Computed values

1. La-substituted wurtzite AlN (33.3% cation-site substitution), (0001) film, biaxial strain ε = +1%, one Al₃₂La₁₆N₄₈ quasirandom cell, no domain walls: r2SCAN+rVV10 (remark: not checked against measurements) stiffness coefficient C11 191 GPa, stiffness coefficient C12 107 GPa, stiffness coefficient C13 100 GPa, stiffness coefficient C33 233 GPa, stiffness coefficient C44 46 GPa
2. La-substituted wurtzite Al₀.₇₅Sc₀.₂₅N (12.5% cation-site substitution), fully relaxed, single Al₃₀Sc₁₂La₆N₄₈ SQS, single domain: r2SCAN+rVV10 (remark: not checked against measurements) stiffness coefficient C11 240 GPa, stiffness coefficient C12 133 GPa, stiffness coefficient C13 116 GPa, stiffness coefficient C33 219 GPa, stiffness coefficient C44 76 GPa
3. wurtzite Al0.75Sc0.25N with Y on 8.33% of the cation sites, (0001) film at -1% biaxial strain, one quasi-random Al32Sc12Y4N48 cell, single domain: DFT (LDA) (remark: not checked against measurements) stiffness coefficient C11 296 GPa, stiffness coefficient C12 163 GPa, stiffness coefficient C13 136 GPa, stiffness coefficient C33 227 GPa, stiffness coefficient C44 86 GPa
4. wurtzite Al0.75Sc0.25N with Zn on 8.33% of the cation sites and O on 8.33% of the anion sites, stress-free, one quasi-random Al32Sc12Zn4N44O4 cell, single domain: DFT (r2SCAN) (remark: not checked against measurements) stiffness coefficient C11 312 GPa, stiffness coefficient C12 142 GPa, stiffness coefficient C13 124 GPa, stiffness coefficient C33 235 GPa, stiffness coefficient C44 98 GPa
5. polar orthorhombic (Pca21) Hf₀.₅Zr₀.₅O₂ with Ca on 6.25% of the cation sites and W on 6.25% of the cation sites, stress-free, one Hf₁₄Zr₁₄Ca₂W₂O₆₄ SQS, monodomain, 1 = long axis, 3 = polarization direction with fluorite as the nonpolar reference: DFT (r2SCAN) (remark: not checked against measurements) stiffness coefficient C11 313 GPa, stiffness coefficient C22 370 GPa, stiffness coefficient C33 367 GPa, stiffness coefficient C23 119 GPa, stiffness coefficient C13 91 GPa, stiffness coefficient C12 117 GPa
6. Hf₀.₅Zr₀.₅O₂ in the polar orthorhombic Pca2_1 structure with Y replacing 12.5% and Ti replacing 6.25% of the cations, charge-balanced by vacancies on 3.12% of the O sites, stress-free, one Hf₁₃Zr₁₃Y₄Ti₂O₆₂ SQS, monodomain, 1 = long axis, 3 = polarization direction with fluorite as the nonpolar reference: r2SCAN+rVV10 (remark: not checked against measurements) stiffness coefficient C11 351 GPa, stiffness coefficient C22 394 GPa, stiffness coefficient C33 391 GPa, stiffness coefficient C23 131 GPa, stiffness coefficient C13 111 GPa, stiffness coefficient C12 143 GPa
7. GaN (wurtzite), Zn content 8.33% and Zr content 8.33% of cation sites, (0001) film, biaxial strain ε = -2%, one Ga₄₀Zn₄Zr₄N₄₈ quasirandom cell, no domain walls: DFT (r2SCAN) (remark: not checked against measurements) stiffness coefficient C11 351 GPa, stiffness coefficient C12 160 GPa, stiffness coefficient C13 114 GPa, stiffness coefficient C33 371 GPa, stiffness coefficient C44 78 GPa
8. polar orthorhombic (Pca21) Hf₀.₅Zr₀.₅O₂ with Al on 6.25% of the cation sites and Ta on 6.25% of the cation sites, Hf₁₄Zr₁₄Al₂Ta₂O₆₄ SQS (one configuration), (001) film, in-plane strain -2% biaxial, single domain, long axis labelled 1, polarization axis labelled 3 with its sense taken from the fluorite parent: r2SCAN+rVV10 (remark: not checked against measurements) stiffness coefficient C11 442 GPa, stiffness coefficient C22 400 GPa, stiffness coefficient C33 410 GPa, stiffness coefficient C23 151 GPa, stiffness coefficient C13 132 GPa, stiffness coefficient C12 189 GPa
9. polar orthorhombic (Pca21) ZrO2 with Sr on 3.12% of the cation sites and compensating vacancies on 1.56% of the O sites, stress-free, one quasi-random Zr31SrO63 cell, single domain, axis 1 the long one and 3 along the polarization as counted from fluorite: hybrid DFT (HSE06) (remark: not checked against measurements) stiffness coefficient C11 335 GPa, stiffness coefficient C22 379 GPa, stiffness coefficient C33 379 GPa, stiffness coefficient C23 124 GPa, stiffness coefficient C13 99 GPa, stiffness coefficient C12 129 GPa
10. Pca2₁ ZrO₂ with 3.12% Ba on cation sites, compensated by vacancies on 1.56% of O sites, Zr₃₁BaO₆₃ SQS (one configuration), (001) film, in-plane strain +1% biaxial, single domain, long axis labelled 1, polarization axis labelled 3 with its sense taken from the fluorite parent: DFT-PBEsol (remark: not checked against measurements) stiffness coefficient C11 299 GPa, stiffness coefficient C22 332 GPa, stiffness coefficient C33 328 GPa, stiffness coefficient C23 107 GPa, stiffness coefficient C13 90 GPa, stiffness coefficient C12 105 GPa
11. wurtzite AlN with Yb on 4.17% of the cation sites, stress-free, one quasi-random Al46Yb2N48 cell, single domain: DFT (r2SCAN) (remark: not checked against measurements) stiffness coefficient C11 384 GPa, stiffness coefficient C12 137 GPa, stiffness coefficient C13 110 GPa, stiffness coefficient C33 356 GPa, stiffness coefficient C44 116 GPa
12. polar orthorhombic (Pca21) ZrO2 with Ge on 6.25% of the cation sites, with the dopants filling adjacent cation planes in turn, normal to the polar phase's c axis, stress-free, Zr30Ge2O64 cell, single domain, axis 1 the long one and 3 along the polarization as counted from fluorite: DFT (r2SCAN) (remark: not checked against measurements) stiffness coefficient C11 286 GPa, stiffness coefficient C22 365 GPa, stiffness coefficient C33 389 GPa, stiffness coefficient C23 133 GPa, stiffness coefficient C13 92 GPa, stiffness coefficient C12 116 GPa
13. HfO₂, polar orthorhombic phase (Pca21), coherently strained (011) film, +3% biaxial, single ferroelectric domain, 1-axis long, 3-axis parallel to the fluorite-referenced polarization: DFT (r2SCAN) (remark: not checked against measurements) stiffness coefficient C11 71 GPa, stiffness coefficient C22 351 GPa, stiffness coefficient C33 343 GPa, stiffness coefficient C23 89 GPa, stiffness coefficient C13 -20 GPa, stiffness coefficient C12 27 GPa
14. polar orthorhombic (Pca21) HfO₂ with Lu on 3.12% of the cation sites and Nb on 3.12% of the cation sites, stress-free, one Hf₃₀LuNbO₆₄ SQS, monodomain, 1 = long axis, 3 = polarization direction with fluorite as the nonpolar reference: DFT (r2SCAN) (remark: not checked against measurements) stiffness coefficient C11 376 GPa, stiffness coefficient C22 411 GPa, stiffness coefficient C33 404 GPa, stiffness coefficient C23 132 GPa, stiffness coefficient C13 107 GPa, stiffness coefficient C12 143 GPa
15. wurtzite Ga0.75Sc0.25N with B on 16.7% of the cation sites, stress-free, one quasi-random Ga28Sc12B8N48 cell, single domain: DFT (r2SCAN) (remark: not checked against measurements) stiffness coefficient C11 303 GPa, stiffness coefficient C12 143 GPa, stiffness coefficient C13 124 GPa, stiffness coefficient C33 271 GPa, stiffness coefficient C44 84 GPa
16. Pca2₁ HfO₂ with 6.25% Ca on cation sites, compensated by vacancies on 3.12% of O sites, Hf₃₀Ca₂O₆₂ SQS (one configuration), (001) film, in-plane strain 0% biaxial, single domain, long axis labelled 1, polarization axis labelled 3 with its sense taken from the fluorite parent: r2SCAN+rVV10 (remark: not checked against measurements) stiffness coefficient C11 373 GPa, stiffness coefficient C22 379 GPa, stiffness coefficient C33 384 GPa, stiffness coefficient C23 128 GPa, stiffness coefficient C13 118 GPa, stiffness coefficient C12 148 GPa